Within PBE, CuInLiS3 (Imm2) (at 3 GPa) is found to have a longest center-to-vertex distance in the Cu coordination polyhedron of 2.318 Å and a volumetric strain of -5.068 %.